{"formula": "orthorhombic SrGa2Te4(110)/α-GaGeTe(0001) interface, coincidence cell 2", "xc": "r2SCAN+rVV10", "interfacial work of separation [J/m^2]": 0.147, "smallest cross-interface atomic separation [Å]": 3.63, "interface dipole potential [eV]": 0.0601}
{"formula": "orthorhombic PtSi(100)/orthorhombic Na2PtO2(011) interface", "xc": "r2SCAN+rVV10", "remark": "this method failed a lab check: work of separation", "interfacial work of separation [J/m^2]": 1.20}
{"formula": "rock-salt PaAs(100)/hexagonal Ru(10-10) interface", "xc": "r2SCAN+rVV10", "interfacial work of separation [J/m^2]": 4.63, "smallest cross-interface atomic separation [Å]": 2.38, "contact potential difference Φ(PaAs) − Φ(Ru) [eV]": -1.54}
{"formula": "bcc Na(110)/cubic NiMnSb(110) interface", "xc": "r2SCAN+rVV10", "interfacial work of separation [J/m^2]": 1.35, "smallest cross-interface atomic separation [Å]": 3.07, "contact potential difference Φ(Na) − Φ(NiMnSb) [eV]": -1.55}